ZrAuGa [F-43m]; DD-r2SCANH; calculated smallest direct gap 1.050 eV
Al3Co3Ta2 [C222]; PBEsol+SOC; magnetic moment 0.18 μB per atom
WAu3 [Pmmm]; r2SCAN; density of states within about 0.2 eV of the Fermi level 0.550 states/eV per atom; mean Fermi velocity 4.772 10⁵ m/s; Drude plasma energy (mean over directions) 5.202 eV; resistivity times mean free path, ρλ (mean over directions) 11.36 10⁻¹⁶ Ω m²
Al3As4In [Pm]; PET-OMAD-S (machine-learned potential) (remark: without LO-TO splitting); highest zone-center phonon 356 cm⁻¹
BiTaS4 [I41/a]; r2SCAN; electron effective mass 0.51 electron masses
Br4CaCl4Sr3 [Cm]; BLYP (remark: doubtful: it includes the strain energy of another functional's geometry); formation energy -2.41 eV per atom
Mg2Zr2Al [I4/mmm]; rev-vdW-DF2; formation energy -0.20 eV per atom
Nb2Mn3Sn [R-3m]; HSE06; density of states within about 0.2 eV of the Fermi level 0.489 states/eV per atom; spin polarisation near the Fermi level -13.83 %; largest spin moment on one atom 4.156 μB